Computed values

- Al3Pb in Pm-3m: PET-OMAD-S (machine-learned potential) (remark: doubtful: the cell and its end members may not have kept one structure) energy of mixing from Pb and Al in the Fm-3m structure 278.1 meV/atom